{"formula": "calcium tellurite", "sg": "#148", "xc": "r2SCAN", "bulk modulus B [GPa]": 51}